Relaxed structures from a DFT study of the aqueous equilibrium [Co(CH2N5)(H2O)5]²⁺ + CH2N5⁻ ⇌ [Co(CH2N5)(CH3N5)(OH)(H2O)3]⁺ + H2O; ligand, in any protonation state: 5-aminotetrazolate

They can include metastable forms and fragments. Learned potentials proposed many of the starting structures.

A dissolved species (2 C, 1 Co, 12 H, 10 N and 4 O atoms, charge +1, singlet), relaxed in B3LYP-D4 in a continuum of water:
29
pbc="F F F"
Co -0.549 0.245 -0.668
N -1.874 -0.675 2.396
C -1.196 -1.562 1.682
N -0.666 -1.364 0.462
N -0.072 -2.513 0.084
N -0.2 -3.407 0.982
N -0.899 -2.844 1.993
H -1.9 0.274 1.984
H -2.169 -0.884 3.344
N 2.223 1.879 -1.655
C 2.182 1.347 -0.439
N 1.145 0.685 0.113
N 1.514 0.292 1.352
N 2.708 0.663 1.593
N 3.153 1.321 0.497
H 1.289 1.975 -2.094
H 2.999 2.48 -1.914
O -2.27 -0.259 -1.5
O 0.41 -0.867 -2.029
O -1.472 1.296 0.568
O -0.47 1.65 -1.908
H -0.879 2.003 0.863
H -0.88 2.419 -1.484
H 0.472 -1.783 -1.683
H -2.472 0.47 -2.116
H -1.129 -3.37 2.837
H -0.088 -0.927 -2.862
H 4.091 1.721 0.46
H -3 -0.265 -0.856

A dissolved species (2 C, 1 Co, 12 H, 10 N and 4 O atoms, charge +1, singlet), relaxed in B3LYP-D4 in a continuum of water:
29
pbc="F F F"
Co 0.398 0.961 -0.231
N -0.182 -3.209 -3.246
C 0.224 -2.42 -2.204
N -0.146 -1.145 -2.025
N 0.542 -0.784 -0.937
N 1.279 -1.747 -0.474
N 1.106 -2.809 -1.256
H -1.058 -2.94 -3.688
H -0.09 -4.21 -3.095
N 0.469 0.19 3.113
C -0.656 0.094 2.424
N -0.829 0.354 1.111
N -2.134 0.163 0.82
N -2.773 -0.202 1.857
N -1.882 -0.258 2.871
H 1.303 0.433 2.558
H 0.502 -0.06 4.096
O 0.271 2.812 0.426
O 1.888 0.745 0.856
O -1.095 1.304 -1.488
O 1.603 1.586 -1.653
H -2.165 -0.531 3.813
H 0.872 2.943 1.181
H -0.612 3.074 0.742
H 2.232 -0.151 0.701
H -1.947 1.206 -1.019
H -1.06 0.521 -2.092
H 1.438 2.518 -1.881
H 2.503 1.562 -1.28

A dissolved species (2 C, 1 Co, 12 H, 10 N and 4 O atoms, charge +1, singlet), relaxed in B3LYP-D4 in a continuum of water:
29
pbc="F F F"
Co -0.19 0.6 -0.331
N -1.155 -2.559 -1.127
C -1.814 -1.889 -0.098
N -1.457 -0.66 0.311
N -2.284 -0.329 1.31
N -3.122 -1.304 1.479
N -2.858 -2.3 0.616
H -0.246 -2.91 -0.799
H -1.712 -3.326 -1.505
N 2.657 1.413 1.164
C 2.37 0.062 1.004
N 1.238 -0.389 0.429
N 1.33 -1.727 0.386
N 2.475 -2.062 0.892
N 3.154 -0.969 1.294
H 2.035 1.87 1.836
H 3.628 1.565 1.439
O -0.396 1.576 1.326
O -1.599 1.709 -1.136
O -0.068 -0.301 -2.021
O 1.103 1.9 -1
H -0.557 2.527 1.186
H -1.201 1.215 1.771
H -2.44 1.73 -0.645
H -1.821 1.406 -2.034
H -0.465 -1.231 -1.958
H 0.848 -0.398 -2.336
H 0.705 2.781 -1.121
H 1.843 2.002 -0.333

A dissolved species (2 C, 1 Co, 12 H, 10 N and 4 O atoms, charge +1, singlet), relaxed in B3LYP-D4 in a continuum of water:
29
pbc="F F F"
Co 0.238 -0.555 -0.973
N 1.62 0.739 1.861
C 1.527 1.484 0.769
N 1.052 1.096 -0.43
N 1.084 2.166 -1.252
N 1.559 3.181 -0.647
N 1.849 2.787 0.612
H 2.086 1.094 2.689
H 1.425 -0.265 1.708
N -1.543 -1.75 1.727
C -1.936 -0.631 1.121
N -1.371 -0.052 0.046
N -2.093 1.05 -0.252
N -3.067 1.178 0.56
N -2.998 0.143 1.428
H -0.585 -2.048 1.498
H -1.962 -2.008 2.616
O -0.498 0.345 -2.603
O -0.65 -2.193 -1.628
O 0.887 -1.492 0.51
O 1.706 -1.091 -1.995
H 2.246 3.436 1.294
H -3.676 0.034 2.183
H -0.2 1.278 -2.6
H -0.015 -0.057 -3.347
H -0.721 -2.847 -0.91
H -0.054 -2.603 -2.281
H 1.664 -1.963 0.17
H 2.428 -0.457 -1.874

A dissolved species (2 C, 1 Co, 12 H, 10 N and 4 O atoms, charge +1, singlet), relaxed in B3LYP-D4 in a continuum of water:
29
pbc="F F F"
Co 0.352 -0.72 0.438
N -2.222 1.325 1.331
C -2.174 0.793 0.113
N -1.235 -0.035 -0.382
N -1.577 -0.347 -1.65
N -2.672 0.223 -1.961
N -3.071 0.937 -0.884
H -2.913 2.042 1.53
H -1.332 1.314 1.843
N 0.987 2.381 -0.835
C 1.537 1.281 -1.412
N 1.372 0.019 -0.968
N 1.994 -0.791 -1.852
N 2.522 -0.051 -2.77
N 2.267 1.251 -2.536
H 1.413 3.27 -1.082
H 0.739 2.248 0.148
O 1.991 -1.384 1.295
O -0.74 -1.556 1.86
O 0.458 0.817 1.477
O 0.203 -2.397 -0.618
H 1.251 0.716 2.026
H -0.619 -1.069 2.694
H 0.434 -3.187 -0.099
H 2.717 -1.554 0.67
H -3.925 1.496 -0.901
H -0.518 -2.484 2.054
H 1.87 -2.213 1.791
H 0.889 -2.325 -1.321

A dissolved species (2 C, 1 Co, 12 H, 10 N and 4 O atoms, charge +1, singlet), relaxed in B3LYP-D4 in a continuum of water:
29
pbc="F F F"
Co 0.587 0.565 -0.094
N -1.69 1.08 -2.517
C -1.328 -0.163 -2.219
N -0.441 -0.531 -1.275
N -0.335 -1.875 -1.303
N -1.094 -2.359 -2.204
N -1.726 -1.318 -2.793
H -2.468 1.24 -3.149
H -1.419 1.772 -1.794
N 1.431 -1.333 2.555
C 0.169 -0.948 2.407
N -0.324 -0.197 1.404
N -1.639 -0.007 1.632
N -1.989 -0.587 2.711
N -0.884 -1.182 3.218
H 2 -1.219 1.695
H 1.67 -2.014 3.27
O 1.647 1.675 1.144
O 2.008 -0.694 -0.025
O -0.623 2.024 -0.199
O 1.506 1.345 -1.655
H 2.39 0.937 -1.676
H 2.583 1.743 0.889
H -1.367 1.861 0.4
H 1.73 -1.51 -0.467
H -2.401 -1.461 -3.545
H 1.648 2.304 -1.575
H 1.279 2.575 1.081
H -0.92 -1.721 4.084

A dissolved species (2 C, 1 Co, 12 H, 10 N and 4 O atoms, charge +1, singlet), relaxed in B3LYP-D4 in a continuum of water:
29
pbc="F F F"
Co -0.569 0.389 -0.044
N -1.673 -2.448 1.246
C -0.306 -2.197 1.308
N 0.264 -1.09 0.795
N 1.569 -1.15 1.092
N 1.772 -2.235 1.772
N 0.621 -2.92 1.925
H -1.947 -3.215 1.86
H -1.994 -2.643 0.293
N 2.646 1.457 0.101
C 2.127 1.051 -1.126
N 0.879 0.571 -1.259
N 0.717 0.263 -2.552
N 1.809 0.573 -3.179
N 2.716 1.068 -2.318
H 3.464 2.059 -0.005
H 2.877 0.639 0.679
O -1.407 -0.807 -1.312
O -2.133 0.208 1.107
O 0.239 1.587 1.229
O -1.454 1.952 -0.843
H -2.334 -0.563 -1.493
H -0.919 -0.698 -2.163
H -2.233 -0.762 1.349
H -2.031 0.689 1.947
H -0.216 2.448 1.188
H 1.2 1.767 0.96
H -2.424 1.903 -0.772
H -1.262 2.101 -1.786

A dissolved species (2 C, 1 Co, 12 H, 10 N and 4 O atoms, charge +1, singlet), relaxed in B3LYP-D4 in a continuum of water:
29
pbc="F F F"
Co -0.432 -0.244 -0.761
N 1.339 2.581 -0.095
C 1.849 1.385 0.188
N 1.279 0.184 -0.022
N 2.14 -0.769 0.395
N 3.207 -0.231 0.835
N 3.059 1.108 0.717
H 1.817 3.413 0.239
H 0.323 2.595 -0.237
N -0.77 0.417 2.57
C -0.933 -0.85 2.106
N -0.846 -1.208 0.809
N -0.977 -2.552 0.765
N -1.151 -2.977 1.972
N -1.134 -1.95 2.844
H -0.936 1.136 1.862
H -1.139 0.598 3.499
O 0.048 0.705 -2.429
O 0.296 -1.921 -1.54
O -1.102 1.354 -0.094
O -2.208 -0.659 -1.496
H 3.789 1.753 1.02
H -0.483 1.517 -2.514
H -0.096 0.199 -3.248
H -0.04 -2.645 -0.964
H -0.058 -2.103 -2.428
H -2.039 1.378 -0.34
H -2.231 -0.704 -2.469
H -2.569 -1.508 -1.185

A dissolved species (2 C, 1 Co, 12 H, 10 N and 4 O atoms, charge +1, quintet), relaxed in B3LYP-D4 in a continuum of water:
29
pbc="F F F"
Co -0.034 0.334 -0.596
N -0.182 -3.063 0.84
C -1.072 -2.727 -0.067
N -1.206 -1.483 -0.633
N -2.194 -1.585 -1.473
N -2.686 -2.853 -1.444
N -2.017 -3.568 -0.599
H 0.464 -2.324 1.273
H -0.178 -4.026 1.185
N 0.715 2.5 1.965
C 1.002 1.174 2.19
N 0.814 0.203 1.277
N 1.135 -0.94 1.911
N 1.482 -0.676 3.132
N 1.42 0.647 3.348
H 1.006 2.835 1.045
H 1.011 3.117 2.718
O -1.552 1.579 0.279
O 1.151 2.115 -0.978
O 1.505 -0.879 -1.467
O -0.954 0.677 -2.501
H -1.166 2.189 0.939
H -2.054 2.135 -0.339
H 0.822 2.694 -1.684
H 2.081 1.944 -1.197
H 2.384 -0.472 -1.523
H 1.316 -1.214 -2.358
H -1.729 0.088 -2.59
H -1.284 1.578 -2.648

A dissolved species (2 C, 1 Co, 12 H, 10 N and 4 O atoms, charge +1, quintet), relaxed in B3LYP-D4 in a continuum of water:
29
pbc="F F F"
Co -0.253 -0.806 0.671
N 0.514 2.431 2.136
C -0.358 2.395 1.131
N -0.855 1.3 0.534
N -1.71 1.728 -0.417
N -1.778 3.001 -0.445
N -0.942 3.449 0.517
H 0.905 3.314 2.448
H 0.929 1.539 2.417
N 1.251 -2.588 -1.981
C 1.517 -1.289 -1.879
N 1.047 -0.444 -0.942
N 1.541 0.783 -1.222
N 2.279 0.745 -2.261
N 2.283 -0.537 -2.698
H 1.741 -3.159 -2.662
H 0.752 -3.007 -1.184
O -1.901 -0.936 -0.776
O -1.931 -1.191 2.022
O -0.012 -2.67 0.456
O 0.852 -0.336 2.063
H -1.658 -1.423 -1.58
H -2.014 -0.503 2.702
H 1.403 -1.061 2.399
H -0.703 -3.176 0.91
H 2.814 -0.817 -3.523
H -2.768 -1.165 1.531
H -0.82 4.447 0.691
H -2.125 -0.023 -1.059

A dissolved species (2 C, 1 Co, 10 H, 10 N and 3 O atoms, charge +1, quintet), relaxed in B3LYP-D4 in a continuum of water:
26
pbc="F F F"
Co 0.247 1.04 -0.629
N -1.291 -2.024 -1.284
C -0.026 -1.86 -1.641
N 0.728 -0.751 -1.477
N 1.969 -1.036 -1.949
N 2.018 -2.226 -2.39
N 0.792 -2.767 -2.216
H -1.79 -1.19 -0.955
H -1.791 -2.875 -1.524
N -2.202 0.88 1.854
C -0.929 0.85 2.213
N -0.422 0.772 3.463
N 0.929 0.777 3.406
N 1.251 0.853 2.18
N 0.145 0.901 1.394
H -2.402 0.867 0.845
H -2.938 0.782 2.547
O 0.361 2.746 -1.248
O -1.619 0.748 -0.83
O 2.443 1.176 -0.316
H 0.591 -3.729 -2.496
H -0.916 0.716 4.355
H 1.282 3.04 -1.351
H -1.925 0.863 -1.744
H 2.885 0.476 -0.832
H 2.61 0.972 0.625

A dissolved species (2 C, 1 Co, 10 H, 10 N and 3 O atoms, charge +1, quintet), relaxed in B3LYP-D4 in a continuum of water:
26
pbc="F F F"
Co 0.741 0.196 0.207
N -1.966 1.796 -1.625
C -1.195 2.531 -0.856
N -0.186 2.059 -0.051
N 0.32 3.103 0.54
N -0.35 4.214 0.128
N -1.271 3.894 -0.721
H -1.88 0.732 -1.615
H -2.687 2.259 -2.183
N -0.211 -3.049 1.132
C -0.944 -2.402 0.154
N -0.738 -1.123 -0.209
N -1.618 -0.893 -1.203
N -2.292 -1.973 -1.438
N -1.9 -2.948 -0.602
H -0.206 -2.557 2.028
H -0.496 -4.019 1.262
O 2.175 0.671 -1.178
O 0.98 0.404 2.231
O 2.059 -1.557 0.402
H 2.686 -0.048 -1.583
H 1.99 1.32 -1.876
H 1.667 -0.117 2.678
H 1.001 1.291 2.626
H 1.533 -2.328 0.715
H 2.787 -1.457 1.036

A dissolved species with 12 outer waters (2 C, 1 Co, 36 H, 10 N and 16 O atoms, charge +1, quintet), relaxed in B3LYP-D4 in a continuum of water:
65
pbc="F F F"
Co 0.727 0.262 -0.945
N 1.323 -3.058 0.629
C 0.219 -2.872 -0.057
N -0.143 -1.691 -0.664
N -1.308 -1.907 -1.19
N -1.68 -3.188 -0.942
N -0.768 -3.803 -0.256
H 1.922 -2.217 0.847
H 1.505 -3.933 1.174
N 1.202 2.601 1.567
C 1.74 1.36 1.785
N 1.808 0.398 0.846
N 2.341 -0.664 1.466
N 2.559 -0.378 2.709
N 2.203 0.894 2.954
H 1.377 2.966 0.629
H 1.371 3.276 2.308
O -0.893 1.188 0.055
O 1.431 2.262 -1.406
O 2.376 -0.639 -1.923
O -0.423 0.329 -2.808
H -0.59 1.953 0.578
H -1.654 1.504 -0.514
H 0.782 2.735 -1.969
H 2.284 2.225 -1.892
H 3.022 0.053 -2.187
H 2.078 -1.072 -2.76
H -1.349 -0.013 -2.816
H -0.518 1.276 -3.056
O 2.055 -4.894 2.547
H 2.451 -4.183 3.112
H 2.788 -5.495 2.342
O 3.016 -2.803 4.089
H 3.955 -2.876 4.314
H 2.919 -1.909 3.674
O 0.854 1.497 5.298
H 1.162 2.334 5.678
H 1.441 1.336 4.512
O -3.135 -0.21 -3.083
H -3.506 -1.094 -2.838
H -3.488 -0.01 -3.963
O -4.507 1.452 0.879
H -3.817 0.97 1.401
H -4.742 2.222 1.418
O -2.443 0.078 2.112
H -1.818 0.329 1.399
H -2.145 0.604 2.891
O -0.828 3.065 -2.822
H -1.036 3.686 -3.535
H -1.659 2.935 -2.318
O 1.062 -1.612 -4.101
H 1.396 -1.389 -4.983
H 0.45 -0.881 -3.858
O -2.998 1.951 -1.368
H -3.634 1.862 -0.615
H -3.166 1.177 -1.955
O -4.143 -2.683 -2.344
H -3.405 -3.112 -1.861
H -4.319 -3.264 -3.1
O 3.867 1.623 -2.545
H 4.087 1.799 -3.474
H 4.672 1.835 -2.047
O -1.7 1.637 4.283
H -1.852 2.566 4.054
H -0.779 1.612 4.643

A dissolved species with 12 outer waters (2 C, 1 Co, 36 H, 10 N and 16 O atoms, charge +1, singlet), relaxed in B3LYP-D4 in a continuum of water:
65
pbc="F F F"
Co 0.828 0.55 -0.743
N 0.357 -3.289 -4.216
C 0.714 -2.61 -3.087
N 0.433 -1.321 -2.85
N 1.029 -1.09 -1.68
N 1.629 -2.139 -1.214
N 1.457 -3.131 -2.087
H -0.44 -2.917 -4.725
H 0.368 -4.303 -4.144
N 0.609 -0.074 2.605
C -0.338 -0.515 1.775
N -0.388 -0.337 0.442
N -1.504 -0.938 -0.012
N -2.148 -1.448 0.964
N -1.454 -1.194 2.093
H 1.498 0.149 2.147
H 0.613 -0.413 3.562
O 0.582 2.264 0.16
O 2.287 0.186 0.366
O -0.632 1.035 -1.973
O 2.06 1.401 -1.999
H -1.704 -1.621 3.027
H 1.347 2.474 0.751
H -0.261 2.34 0.703
H 2.61 -0.713 0.199
H -1.542 1.177 -1.546
H -0.709 0.287 -2.603
H 1.912 2.398 -2.051
H 2.951 1.279 -1.629
O -0.817 3.418 -3.451
H -0.716 3.283 -4.406
H -0.706 2.528 -3.049
O 0.708 -3.544 4.023
H 1.453 -3.04 4.382
H 0.838 -3.538 3.042
O 2.923 2.423 1.547
H 2.955 1.532 1.103
H 3.632 2.953 1.152
O 0.9 -3.597 1.307
H 1.206 -2.863 0.745
H 1.128 -4.394 0.776
O -1.753 -2.463 4.458
H -1.746 -1.892 5.242
H -0.844 -2.861 4.409
O -4.666 -0.422 -0.357
H -5.449 -0.19 0.166
H -4.101 -0.934 0.251
O -2.921 1.646 -0.897
H -3.62 0.959 -0.774
H -3.277 2.363 -1.479
O 1.534 -5.517 -0.635
H 1.585 -4.755 -1.268
H 2.432 -5.881 -0.602
O 1.526 3.987 -2.069
H 1.162 3.99 -1.167
H 0.724 3.96 -2.641
O -1.725 2.402 1.408
H -2.275 2.18 0.614
H -1.982 3.301 1.66
O -3.478 3.669 -2.64
H -3.626 4.535 -2.231
H -2.553 3.698 -2.98
O 2.903 2.055 4.304
H 2.95 2.179 3.329
H 3.534 1.344 4.491
